* Mg2Bi2O7 [C2/m]: PBEsol CBM effective mass 0.19 m₀